DFT results

## dissociative electron capture by gaseous BiH3 to give BiH2 + H⁻
B2GP-PLYP-D3(BJ)//ωB97X-D3(BJ) results
remark: not checked against measurements
thermodynamic threshold (T = 0 K): 1.87 eV

## gas-phase ion-pair dissociation e⁻ + NbH5 → NbH4⁺ (rearranged) + H⁻ + e⁻
ωB97M-V//ωB97X-D3(BJ) results
remark: not checked against measurements
thermodynamic threshold (T = 0 K): 9.26 eV

## reaction TaCl4(g) + e⁻ → TaCl3⁺(g) + Cl⁻(g) + e⁻
ωB97M-V//ωB97X-D3(BJ) results
remark: not checked against measurements
thermodynamic threshold (T = 0 K): 8.38 eV

## gas-phase dissociative ionization e⁻ + ZnMe(NSi2H6) → ZnMe⁺ + NSi2H6 + 2 e⁻
PBE0-D3(BJ)//ωB97X-D3(BJ) results
remark: not checked against measurements
thermodynamic threshold (T = 0 K): 11.24 eV